Computed values

Calculations on Te8S [C2, No. 5] with HSE06 yield a formation energy per atom of 0.02 eV/atom.